Compound  Functional  Remark  Calculated gap with tail states [eV]
glassy silicon aluminum titanium oxide (Al/(Si+Al+Ti) = 0.36, Ti/(Si+Al+Ti) = 0.05)  HSE  a learned potential made the glass  4.861
glassy SiAlTiON (22.8 at.% Si, 11.6 at.% Al, 1.8 at.% Ti, 58 at.% O and 5.7 at.% N)  HSE  a learned potential made the glass  4.049
amorphous Si73Sc20Ta7 oxide  HSE  a learned potential made the glass  5.356
glassy silicon aluminum magnesium oxide (Al/(Si+Al+Mg) = 0.23, Mg/(Si+Al+Mg) = 0.2)  HSE  a learned potential made the glass  5.773
glassy aluminum yttrium silicon oxide (Y/(Al+Y+Si) = 0.4, Si/(Al+Y+Si) = 0.05)  HSE  a learned potential made the glass  5.237
glassy silicon tantalum oxide (Si₀.₈₈Ta₀.₁₂O₂.₀₆)  HSE  a learned potential made the glass  5.898
glassy SiYON (22.4 at.% Si, 14.9 at.% Y, 53.9 at.% O and 8.8 at.% N)  r²SCAN  a learned potential made the glass  3.863
amorphous Si57Sc23Y20 oxynitride with 29% N  HSE  a learned potential made the glass  4.533
glassy SiAlON (31.9 at.% Si, 5.2 at.% Al, 45.3 at.% O and 17.6 at.% N)  HSE  a learned potential made the glass  4.912
amorphous Si78Al11Ta11 oxide  HSE  a learned potential made the glass  5.354
glassy SiYON (32.2 at.% Si, 3.6 at.% Y, 53.3 at.% O and 10.9 at.% N)  HSE  a learned potential made the glass  4.732
glassy SiLaON (31.1 at.% Si, 5.1 at.% La, 51.7 at.% O and 12.1 at.% N)  r²SCAN  a learned potential made the glass  3.707